{"formula": "Li2AuSb", "sg": "F-43m", "xc": "HSEsol", "density ρ [g/cm3]": 8.11, "energy above the convex hull of competing phases [meV per atom]": -34}
{"formula": "CsCdScS3", "sg": "R3m", "xc": "r2SCAN meta-GGA", "ΔEf [eV atom⁻¹]": -1.56}
{"formula": "FeRhAs", "sg": "Pnma", "xc": "DFT (PBE)", "calculated VBM–CBM gap [eV]": 0.00}
{"formula": "Mn2VCl6", "sg": "R-3", "xc": "DFT (PBE)", "ΔEf [eV atom⁻¹]": -1.16}
{"formula": "V2AlB6", "sg": "R-3m", "case": "no spin", "xc": "r2SCAN meta-GGA", "bulk modulus B0 [GPa]": 259}
{"formula": "BaVNiAs2", "sg": "P4/nmm", "xc": "the learned potential PET-OMATPES, at its own relaxed structure and not DFT's", "MLIP-relaxed volume [Å³/atom]": 21.35, "MLIP formation energy of the MLIP-relaxed structure [eV atom⁻¹]": -0.819, "energy above hull after MLIP-only relaxation [meV per atom]": 9}
{"formula": "NaAg3Bi2O6", "sg": "P6322", "xc": "DD-r²SCANH with spin-orbit coupling", "calculated VBM–CBM gap [eV]": 2.54}
{"formula": "CaMgF4", "sg": "C2/c", "xc": "r2SCAN meta-GGA", "G-modulus [GPa]": 43, "elastic modulus (E) [GPa]": 111}
{"formula": "BiTeF", "sg": "P63mc", "xc": "r²SCAN+rVV10", "net magnetic moment μ [Bohr magnetons per atom]": 0.00}
{"formula": "Na2LiVO4", "sg": "I-42m", "xc": "r2SCAN meta-GGA", "cell volume per atom [Å³/atom]": 13.2}
{"formula": "Cs3LiPb5", "sg": "I4mm", "xc": "r2SCAN meta-GGA", "density ρ [g/cm3]": 5.59, "energy above the convex hull of competing phases [meV per atom]": 77, "crystal binding energy relative to isolated atoms [eV atom⁻¹]": 2.27}
{"formula": "Cs2Sn2Se2S3", "sg": "P-43m", "xc": "DD-r²SCANH with spin-orbit coupling", "lowest direct band-to-band transition energy minus band gap in DD-r2SCANH [eV]": 0.00}